Simulation summary

Compound; Symmetry; Case; Theory; Remark; Energy of formation [eV per atom]; observed
alpha-BiB3O6; C2; -; DFT-PBEsol; -; -2.23; -
TiSi2-type Al2Ru; -; -; DFT-PBEsol; -; -0.68; -
orthorhombic Ag2GeTe3; Cmc21; -; SevenNet-0 (machine-learned potential); -; -0.11; -
tetragonal In2AgPSe2; I-4m2; -; DFT (r2SCAN); -; -0.47; -
YIr3; C2/m; -; optPBE-vdW; doubtful: it includes the strain energy of another functional's geometry; -0.61; -
monoclinic Au3CuBa2P8; C2; -; DFT (r2SCAN); -; -0.54; -
monoclinic NiCo3S8; C2/m; -; DFT (LDA); doubtful: it includes the strain energy of another functional's geometry; -0.70; -
tetragonal Al2NiRhLa; P4/nmm; -; DFT-PBEsol; -; -0.69; -
vacancy-ordered double perovskite rubidium hexachlorostannate; -; -; DFT-PBEsol; -; -1.56; formation enthalpy -1529 kJ/mol (single crystal, 298 K)
tetragonal Sn2Pb3S3Se2; I4mm; -; r2SCAN+rVV10; -; -0.60; -
Au4Cu2LiZn2; C2/m; -; DFT-PBEsol; -; -0.22; -
monoclinic BiTeSe4; P2/m; isolated sheet, 1 layer thick; HSE06+D3(BJ); doubtful: it includes the strain energy of another functional's geometry; 0.13; -
tetragonal CuPt5; P4/mmm; -; r2SCAN+SOC; doubtful: it includes the strain energy of another functional's geometry; -0.04; -
Li2PdI6; P-31m; sheet, 1 layer; SCAN; doubtful: it includes the strain energy of another functional's geometry; -0.85; -
monoclinic HfLi2Na2O4; C2/m; -; BEEF-vdW; doubtful: it includes the strain energy of another functional's geometry; -2.42; -
rhombohedral AlPd2Sr; R-3m; -; r2SCAN+rVV10; -; -0.75; -